* ordered W0.5Mo0.5Si2, film, in (010) orientation,, t_film ≈ 8 Å, surface ∥ parent {001}_tet: DFT-PBE cell length a 4.558 Å, unit cell dimension b 4.560 Å, mean nearest-neighbour distance 2.545 Å, z_max − z_min of the atomic positions 6.362 Å